{"formula": "gas-phase ligand exchange between ZnH(C₂H₅) and SiH₄ to form ZnH₂ and SiH₃CH₂CH₃", "xc": "ωB97X-D3(BJ)", "d(Zn–H) of the new bond in the first product [Å]": 1.54, "Zn-H Mayer BO (bond formed, product 1)": 0.96, "q_Hirshfeld(Zn) in product 1 [e]": 0.35, "Si-C distance (new bond, second product) [Å]": 1.87, "Si–C Mayer bond order in the second product (new bond)": 1.06, "Si Hirshfeld charge (product 2) [e]": 0.30}